crystal	symmetry	theory	remark	result
N	P63/mmc	HSE06+D3	doubtful: two programs disagree under rev-vdW-DF2	V/N 21.6 Å3/atom
RhGe	F-43m	r2SCAN+rVV10	doubtful: it includes the strain energy of another functional's geometry	relative energy E_rel (reference: Pnma structure) 585.2 meV atom⁻¹